Computed values

## single Al adatom on β-Si3N4(10-10) with 4.5 NH2 and 4.5 NH per nm², unreacted with the surface
r2SCAN+rVV10 results
remark: this method missed its lab check; may include a change of the surface itself
energy released on adsorbing a free atom from vacuum (positive if exothermic): 1.29 eV